DFT results

BeMgSe2 (No. 122) | DFT (LDA) (remark: doubtful: it includes the strain energy of another functional's geometry) | enthalpy of formation: -0.99 eV/atom
ordered MgS0.5Se0.5 (No. 59) | PET-OMAD-S (machine-learned potential) | enthalpy of formation: -1.37 eV/atom
InGaNAs (R3m) | PET-OMat-S (machine-learned potential) | enthalpy of formation: 0.04 eV/atom
ordered Ba0.5Ca0.5PbSn2O6 (No. 123) | DFT-PBEsol | enthalpy of formation: -1.86 eV/atom
Ag2BaS2Se2Sn (No. 5) | PET-OMat-S+D3(BJ) (machine-learned potential) | enthalpy of formation: -0.79 eV/atom
InLuSeTe (No. 8) | DFT-PBEsol | enthalpy of formation: -1.02 eV/atom
ordered Zr2N2Te0.25Se0.75 (No. 44) | DFT-PBEsol | enthalpy of formation: -1.71 eV/atom
AsCaFRu (No. 129) | DFT-PBEsol | enthalpy of formation: -1.88 eV/atom
In3Zn2 (No. 127) | DFT (LDA) | enthalpy of formation: 0.12 eV/atom
HfTi2V2N5 (I4/mmm) | DFT-r2SCAN | enthalpy of formation: -1.59 eV/atom
ordered Mo0.5W1.5O3 (No. 146) | DFT-r2SCAN | enthalpy of formation: -1.73 eV/atom
CuGeO3 (C2/m) | DFT-r2SCAN (remark: not the ground state; doubtful: it includes the strain energy of another functional's geometry) | enthalpy of formation: -1.32 eV/atom
BiIn2Sb3Te9 (No. 8), 2D sheet, 1 monolayer | SevenNet-l3i5 (machine-learned potential) (remark: doubtful: it includes the strain energy of another functional's geometry) | enthalpy of formation: -0.19 eV/atom
Co3FeNi3 (No. 176) | DFT-r2SCAN | enthalpy of formation: -0.07 eV/atom
CaGePt (No. 14) | PET-OMAD-S (machine-learned potential) | enthalpy of formation: -0.90 eV/atom
BiCa2F (No. 129) | SevenNet-0 (machine-learned potential) | enthalpy of formation: -1.91 eV/atom
ordered Hf0.5Zr0.5TaSe4 (No. 12) | optB88-vdW (remark: doubtful: it includes the strain energy of another functional's geometry) | enthalpy of formation: -1.12 eV/atom
CdAl4As2P2S (Pm) | DFT-r2SCAN | enthalpy of formation: -0.71 eV/atom
O4RhTa (No. 13) | r2SCAN+rVV10 | enthalpy of formation: -2.21 eV/atom
BiSbV2O8 (I-4) | r2SCAN+rVV10 | enthalpy of formation: -2.10 eV/atom
PbTe2Zn (No. 160) | N12 (remark: doubtful: it includes the strain energy of another functional's geometry) | enthalpy of formation: -0.19 eV/atom
Sr3PdSn3Bi2 (P-62m) | MACE-MPA-0 (machine-learned potential) | enthalpy of formation: -0.65 eV/atom
CdGeIn2Se4 (No. 121) | rMS-RPBEl | enthalpy of formation: -0.28 eV/atom
ordered PbSnTe1.5Se0.5 (No. 8) | SOGGA11 (remark: doubtful: it includes the strain energy of another functional's geometry) | enthalpy of formation: -0.36 eV/atom